Computed values

* Cl-terminated (-111) surface of monoclinic HfO₂ with 9.2 Cl atoms per nm², reaction Hf* + 4 Cl* + 3 CH3COOH(g) → Hf vacancy + HfCl(CH3COO)3(g) + 3 HCl(g) at a top Hf atom (originally bonded to 4 O and 3 Cl), surface area of 1.31 nm² per cell: HSE06-D3(BJ)//r2SCAN+rVV10 (remark: r2SCAN+rVV10 missed its lab check on which materials etch; includes the strain of a crowded layer; may include a rearrangement of the surface) overall reaction energy per atom removed 1.70 eV
* reconstructed amorphous Al₂O₃ with F, one impact of a neutral 50 eV Ar atom, normal incidence, aimed at a point 0.1 Å from the middle of the widest gap between the top atoms, trajectory passing 0.39 Å from Al 1.4 Å below the top and 1.55 Å from O 0.9 Å below the top, slab at 0 K, at peak force on the projectile: r2SCAN molecular dynamics (remark: one trajectory, not a mean; a learned potential made the glass) force on the projectile 85.7 eV/Å, distance from the projectile to the nearest Al atom 1.35 Å, kinetic energy of the projectile 13.95 eV
* amorphous ternary oxide containing indium and zinc in a mole ratio of 1 to 2, Zn atom (bonded to 4 O; to 5 O without the defect; 3.80 Å from the defect) at interstitial H (charge -1; as a hydroxyl; nearest metals Zn at 2.4 Å, Zn at 2.4 Å, Zn at 2.4 Å, Zn at 2.4 Å and In at 2.5 Å): HSE06 on r2SCAN geometries (remark: such values missed their lab check; a learned potential made the glass; it may ionize in a larger cell; metals trap two of the electrons, and in HSE06 such forms are almost never as stable as charge +1) quadrupole coupling C_Q of ⁶⁷Zn -37.9 MHz
* WF₆/GaN(0001), H on 3/4 of the outermost Ga atoms, intact molecule, surface coverage 0.95 nm^-2: r2SCAN+rVV10 (remark: not checked against measurements; the slab has an unscreened polarization field; a bond of the surface opens) adsorption energy (negative if bound) -0.96 eV
* α-cristobalite SiO2(101) with 4.9 single silanols per nm², gain peak (mostly the umbrella of CH3 bonded to C) in the infrared difference spectrum (after less before, reacting groups only, field normal to the surface, 20 cm-1 line width) of the step O-SiMe3* + AlMe2(OiPr) → O-AlMe(OiPr)* + SiMe4 (earlier: SiMe3(NMe2) binds at O-H and loses NMe2 as HNMe2), 1.6 nm² cell: r2SCAN+rVV10 (remark: not checked against measurements; the product may have lower forms) infrared intensity gained (per cell, as that of one line of the same height) 17 km/mol
* reaction Mo((CH₃)₃CN)2(N(CH₃)₂)2* → Mo((CH₃)₃CN)2(CH₃NCH₂)(N(CH₃)₂)* + H* on Mo(110) precovered with 14.3 Si per nm², in-plane cell area 1.75 nm²: RPBE//rev-vdW-DF2 (remark: the clean surface's cell may differ in width) energy of the transition state less that on the clean surface, both relative to the gas 2.55 eV
* ordinary Si-Si bond with an additional nitrogen atom close to the interface between SiO₂ and Si₀.₇₅Ge₀.₂₅(001) coherently strained to Si, located in Si₀.₇₅Ge₀.₂₅, interface 1 at a distance of 1.6 Å: TASK (remark: one site in one model; shallow levels aren't counted; the defect moves or rebonds away from this site; its rebonding leaves an atom further out short of a bond) stable charge with the Fermi level at the VBM of Si0.75Ge0.25 1 e, stable charge with the Fermi level at the CBM of Si0.75Ge0.25 -1 e
* cubic In₂O₃ (space group Ia-3) in which Se replaces 3.12% of the In atoms (9.5×10²⁰ cm⁻³), r2SCAN cell dimensions of the dopant-free crystal, periodic neutral dopants on 6-coordinate sites with O ligands, local point group 1, spin-orbit effects excluded: LAK on r2SCAN geometries (remark: not checked against measurements; another form is close in energy, and other methods may prefer it) Fermi level above the conduction band edge (undoped host with as many electrons in rigid bands) 1.172 eV, density of states at the Fermi level (undoped host with as many electrons in rigid bands) 1.6e+21 per eV per cm³
* fourth intermediate in the aqueous cleavage of the Si-O bond of Si(OH)3-OB(OH)3⁻ (a cluster model of borosilicate glass) by HF with HCl, 3 further explicit waters, etchant at 1 mol/L, its parts already together, associative path; at this point: adduct: ωB97M-V/SMD//B3LYP-D4 Si-O Wiberg bond order (bond to the leaving group) 0.37, intrinsic atomic orbital charge on the central Si 1.92 e, intrinsic atomic orbital charge on the leaving O -0.73 e, Si-F Wiberg bond order (new bond) 0.51
* the reaction Ni(CH3C(O)CHC(CH2)O)* → Ni* + CH3C(O)CHC(CH2)O* on Al-terminated Ni2Al3(10-11): rev-vdW-DF2 (remark: this method missed its lab check; the saddle is mainly another motion than the bond's breaking) activation barrier from the adsorbed reactant 0.86 eV
* amorphous ternary oxide containing indium and gallium in a mole ratio of 1 to 2, O atom (bonded to 3 In and 1 Ga; to 2 In and 1 Ga without the defect; 2.58 Å from the defect) at interstitial H (charge -1; as H on metal; nearest metals Ga at 1.8 Å, In at 2.0 Å, In at 2.1 Å, Ga at 3.0 Å and Ga at 3.6 Å): HSE06 on r2SCAN geometries (remark: such values missed their lab check; a learned potential made the glass; usually not the lowest form at this charge) quadrupole coupling C_Q of ¹⁷O -2.15 MHz
* amorphous HfO2 on amorphous Al2O3, Hf atom (bonded to 1 H at 1.91 Å and 6 O at 2.04 to 2.19 Å; bonded to the added H; 3.3 Å into the amorphous HfO2 from the interface) at interstitial H (charge -1; 3.5 Å into the amorphous HfO2 from the interface) in a stack: PBEsol ΔSCF on HSE06 geometries (remark: atoms' shifts narrowly missed their lab check; one small model of the interface; includes a wider rearrangement of the stack; the frozen core made Hf's shifts 21% too large in test molecules) core-level Hf 4f binding-energy shift (relative to the mean line inside the amorphous HfO2 without the defect) -0.52 eV, initial-state part of the Hf 4f shift (relative to the mean line inside the amorphous HfO2 without the defect) -0.47 eV, final-state (screening) part of the Hf 4f shift (relative to the mean line inside the amorphous HfO2 without the defect) -0.05 eV
* first saddle point on the reaction path for Si–N bond breaking by water with NH₃ assistance in the water-solvated SiN_x model cluster Si(OH)₃-NHSi(OH)₃, 3 further explicit waters, etchant at 1 mol/L, associative path; at this point: Si-O forms and H transfer: B3LYP-D4/C-PCM Si-N distance (bond to the leaving group) 1.729 Å, magnitude of the imaginary frequency 292 cm-1, Si-O distance (forming bond) 2.129 Å, angle between the forming bond and the bond to the leaving group 83 degrees
* bilayer of GaSe-type GaInSe2 (Se-Ga-In-Se from the bottom) in AbbA BccB stacking, site letters run upward through the stack, cations lowercase and anions uppercase: optB86b-vdW (remark: not checked against measurements) theoretical band gap 1.0 eV
* hexagonal Pd₂Si in P-62m, #189, vacancy-assisted calcium migration, substitutional on the Pd site, paired with V_Pd: RPBE on r2SCAN geometries (remark: not checked against measurements; the host rearranges differently round the pair and the lone vacancy) solute-vacancy binding energy (positive if they attract) 0.31 eV
* F impurity at the (21-31) twin boundary of hcp Ru, 1 solute atom per 0.93 nm²: r2SCAN meta-GGA (remark: only its sign was checked against measurements; the host has moments that may be an artifact) Rice-Wang change in the work of separation per solute atom (negative if embrittling) (solute at its most stable site on either fracture surface) -3.45 eV, change in the work of separation per area (solute at its most stable site on either fracture surface) -0.59 J/m²
* near-interfacial arsenic vacancy in the Al₂O₃/In₀.₅Ga₀.₅As(110) system, 9.1 Å into the In₀.₅Ga₀.₅As from interface 2, the lower (110) face of In₀.₅Ga₀.₅As against Al₂O₃, site bonded to 2 Ga + 2 In: TASK (remark: one site in one model; the same calculation in HSE06 missed its lab check) effective correlation energy U (charge +2) -0.57 eV, effective correlation energy U (charge +1) 1.57 eV, effective correlation energy U (charge 0) -0.21 eV, effective correlation energy U (charge -1) 0.71 eV
* initially clean Si(100)-p(2×2) buckled-dimer surface with F at a coverage of 13.5 × 10¹⁴ cm⁻², one impact of a neutral 50 eV Ar atom, incident along the normal, on a line that passes 1.99 Å from F 0.9 Å above the top and 1.23 Å from F 0.2 Å below the top, slab at 0 K, at the moment of the greatest force on the projectile: RPBE on r2SCAN geometries (remark: not checked against measurements; one trajectory, not a mean) potential energy (relative to the slab at rest and the projectile far away) 9.72 eV
* the reaction Al(Me-amd)* → Al* + Me-amd* on Al/Ru-terminated RuAl(110), Me-amd: N,N'-dimethylacetamidinate: optB88-vdW//rev-vdW-DF2 (remark: the same calculation in rev-vdW-DF2 missed its lab check; DFT didn't follow the whole path) activation barrier from the adsorbed reactant 0.84 eV
* wurtzite AlN in P63mc, Hf on Al's site next to S on N's site, charge 0, spin 1, about C3v symmetry, nucleus: Al with 3 N at 1.85 to 1.87 Å and 1 S at 2.19 Å, 3.76 Å from the atom with the most spin, mean of 3 alike: HSE06 hybrid DFT quadrupole coupling eQVzz/h of ²⁷Al 9.16 MHz, field-gradient asymmetry η 0.27, net spin on the atom (in its Voronoi cell) 0.033 electrons, net s spin on the atom (in its PAW sphere) 0.005 electrons, net p spin on the atom (in its PAW sphere) 0.010 electrons, net d spin on the atom (in its PAW sphere) 0.002 electrons
* hexagonal NbB₂ in P6/mmm, #191, Rh_Nb defect: r2SCAN meta-GGA Bader charge of Rh -0.10 e, magnetic moment of Rh 0 μB, relaxation volume 1.4 Å³, shortest Rh-B distance 2.17 Å
* regular As–As bond with 2 extra H near the interface of As-terminated GaAs(001) capped by Al₂O₃, 1.0 Å inside the GaAs from interface 1, where its top As-terminated (001) surface meets Al₂O₃: HSE06 hybrid DFT (remark: one site in one model) net spin moment (charge state +1) 1 μB, largest Hirshfeld spin of one atom, on As (charge state +1) 0.71 μB
* cubic Dy₂O₃, Ba_Dy defect, lattice site of multiplicity 8 and Wyckoff letter a, bonded to 6 O, bond lengths averaging 2.28 Å: r2SCAN meta-GGA distance from the Ba atom to its nearest neighbour, O (charge +1) 2.55 Å, displacement of the Ba atom from the lattice site (charge +1) 0.16 Å, distance from the Ba atom to its nearest neighbour, O (charge 0) 2.56 Å, displacement of the Ba atom from the lattice site (charge 0) 0.06 Å
* single platinum adatom at an A-type step, with its square microfacet, on Al(111): r2SCAN+rVV10 (remark: the adatom is metastable, as it's lower once it enters or rearranges the surface) energy at the step's foot relative to the terrace -1.241 eV